Q: What does BEEF-vdW give for a (10-10)-cut slab of RhYZn (~12 Å thick, indexed on the ordered crystal's axes, outermost Rh replaced by Co)?
A: The work function is 3.25 eV.

Q: What does HSE06 give for a (11-20)-oriented hexagonal AgCuSr surface (space group P-6m2) (t_film = 13.4 Å)?
A: The work function is 3.07 eV.

Q: What does r2SCAN give for the (100) surface of RhPt2Zn (space group I4/mmm) (3.8 Å film)?
A: The work function is 5.27 eV.

Q: What does r2SCAN give for a (110)-oriented tetragonal AgGaPd2 surface (space group P4/mmm) (t_film = 8.2 Å)?
A: The work function is 4.61 eV.

Task: estimate the PBEsol result for a (11-20)-oriented rhombohedral AlCCr2 surface (space group R3m) (t_film = 4.2 Å).
Answer: work function 4.07 eV

Q: What does PBEsol give for a (11-20)-oriented hexagonal BiCHf2 surface (space group P63/mmc) (t_film = 3.4 Å)?
A: The work function is 4.14 eV.

Q: What does TM give for a (110)-oriented tetragonal AuCu2Rh surface (space group P4/mmm) (t_film = 5.8 Å)?
A: The work function is 5.02 eV.

Q: What does PBEsol give for the (010) surface of La6PS5 (space group C2/m) (12.4 Å film)?
A: The work function is 2.28 eV.

Task: estimate the r2SCAN+SOC result for the (100) surface of TaW4 (space group I4/m) (10.7 Å film).
Answer: work function 4.38 eV

Q: What does HSE06 give for the (110) surface of Zr2TaRh (space group P4/mmm) (4.6 Å film)?
A: The work function is 3.82 eV.

Task: estimate the r2SCAN result for a (10-10)-oriented hexagonal BRu surface (space group P63/mmc) (t_film = 12.3 Å).
Answer: work function 5.10 eV

Q: What does r2SCAN give for a (001)-oriented monoclinic Ag2GaZn8 surface (space group C2/m) (t_film = 6.3 Å) (remark: doubtful: the k-mesh, or the interpolation on it, may be too coarse)?
A: The work function is 4.38 eV.

Q: What does LDA give for a (100)-cut slab of BiLa2N (≈7-Å-thick layer)?
A: The work function is 3.17 eV.

Q: What does HSE06 give for a (10-10)-oriented hexagonal Au2CaIn surface (space group P63/mmc) (t_film = 4.1 Å) (remark: doubtful)?
A: The work function is 3.57 eV.

Q: What does LDA give for a (110) film of RhPt4 (about 9 Å thick ({210} on the underlying cubic axes), with Pd for the outermost Pt)?
A: The work function is 5.27 eV.

Task: estimate the r2SCAN result for a (100)-oriented triclinic Nb5Ta8 surface (space group P-1) (t_film = 5.2 Å).
Answer: work function 4.00 eV

Task: estimate the PBEsol result for a (001)-oriented monoclinic CuGaV2 surface (space group P21/m) (t_film = 8.3 Å).
Answer: work function 5.06 eV

Task: estimate the BLYP result for a (10-11)-oriented rhombohedral Co2Sn4Zn surface (space group R-3m) (t_film = 3.6 Å).
Answer: work function 3.78 eV

Task: estimate the PBEsol result for a (010)-oriented monoclinic Cu3O4Ti surface (space group Cm) (t_film = 7.3 Å).
Answer: work function 5.61 eV

Q: What does r2SCAN+SOC give for a (110)-oriented tetragonal Ir4Zn5 surface (space group I4/mmm) (t_film = 22.5 Å)?
A: The work function is 5.09 eV.

Task: estimate the r2SCAN result for a (010)-oriented monoclinic O4PtRu surface (space group P21/c) (t_film = 6.7 Å).
Answer: work function 6.27 eV

Q: What does HSE06 give for a (101)-oriented tetragonal Ag2In surface (space group I41/amd) (t_film = 8.2 Å)?
A: The work function is 4.21 eV.

Q: What does MVS give for a (111)-oriented L12 Rh3V surface (t_film = 6.5 Å)?
A: The work function is 5.06 eV.

Q: What does MS-B86bl give for the (101) surface of Sc2BiO2 (space group I4/mmm) (10.5 Å film)?
A: The work function is 2.44 eV.

Q: What does HSE06 give for a (001)-oriented orthorhombic Ag5Au6Ge surface (space group Immm) (t_film = 6.1 Å)?
A: The work function is 4.56 eV.

Q: What does r2SCAN+rVV10 give for a (110)-oriented orthorhombic Co2Ni3Pd2 surface (space group Imm2) (t_film = 10.4 Å)?
A: The work function is 4.92 eV.

Task: estimate the HSE06 result for the (100) surface of SrNiSi3 (space group I4mm) (8.3 Å film).
Answer: work function 3.82 eV

Task: estimate the vdW-DF2 result for a (10-11)-oriented trigonal NTi2 surface (space group P-31m) (t_film = 12.9 Å).
Answer: work function 3.48 eV

Q: What does HSE06 give for a (11-20)-oriented hexagonal LuPPt surface (space group P-6m2) (t_film = 6.1 Å)?
A: The work function is 4.25 eV.

Q: What does r2SCAN give for a (100)-oriented tetragonal HfPt7 surface (space group I4/mmm) (t_film = 5.9 Å)?
A: The work function is 5.25 eV.

Task: estimate the r2SCAN result for a (010)-oriented orthorhombic IrNi5Zn6 surface (space group Cmmm) (t_film = 18.3 Å).
Answer: work function 4.79 eV

Q: What does HSE06 give for the (111) surface of Mg2Rh6C (space group Fm-3m) (13.6 Å film)?
A: The work function is 4.57 eV.